Calculated properties

* magnesium telluride in Fm-3m, biaxial ε_∥ = +3%, (111) plane: r²SCAN strain-induced change in total energy 14.97 meV atom⁻¹, mean in-plane normal stress in the tension-positive convention 2.914 GPa
* Ba2LaNbO6 in C2/m, -1% [010] uniaxial strain: vdW-DF-C09 strain-induced change in total energy 0.741 meV atom⁻¹, axial stress under uniaxial loading (tensile positive) -1.491 GPa
* AgTlTe in Pnma, +1.6% biaxial strain in the (001) plane, other dimensions held: r2SCAN+rVV10 strain-induced change in total energy 3.969 meV atom⁻¹, mean in-plane normal stress in the tension-positive convention 1.372 GPa
* isoferroplatinum (FePt3), biaxial ε_∥ = -1.6%, (001) plane: MEAM (force field) (remark: not the ground state) strain-induced change in total energy 5.840 meV atom⁻¹, mean in-plane normal stress in the tension-positive convention -4.314 GPa
* WC-type zirconium monosulfide, biaxial ε_∥ = -1%, (10-10) plane: PET-OMAD-S (machine-learned potential) strain-induced change in total energy 3.292 meV atom⁻¹, mean in-plane normal stress in the tension-positive convention -3.032 GPa
* orthorhombic caesium lead bromide in Pnma, +1.6% [010] uniaxial strain, lateral dimensions fixed: r²SCAN strain-induced change in total energy 0.842 meV atom⁻¹, axial stress under uniaxial loading (tensile positive) 0.434 GPa
* CdMgS2 in Pmn2_1, -2.4% [001] uniaxial strain: optB88-vdW strain-induced change in total energy 1.189 meV atom⁻¹, axial stress under uniaxial loading (tensile positive) -0.593 GPa
* Sc6WO12 in R-3, sheared by +1.8% between the [1-100] and [0001] axes: r²SCAN strain-induced change in total energy 1.149 meV atom⁻¹, shearing stress 1.807 GPa
* HfSnO4 in I-4m2, biaxial ε_∥ = -0.8%, (110) plane: PET-OMAD-S (machine-learned potential) strain-induced change in total energy 0.853 meV atom⁻¹, mean in-plane normal stress in the tension-positive convention -1.322 GPa
* SnSi7 in R3m, -3% biaxial strain in the (0001) plane, other dimensions held: GFN1-xTB (tight binding) strain-induced change in total energy 25.91 meV atom⁻¹, mean in-plane normal stress in the tension-positive convention -6.334 GPa
* tetragonal scheelite BiVO4 in I41/a, +1.5% biaxial strain in the (110) plane: optB88-vdW strain-induced change in total energy 3.547 meV atom⁻¹, mean in-plane normal stress in the tension-positive convention 2.653 GPa
* CdZnSe2 in P-4m2, -2% biaxial strain in the (001) plane: GGA-PBEsol strain-induced change in total energy 4.127 meV atom⁻¹, mean in-plane normal stress in the tension-positive convention -1.230 GPa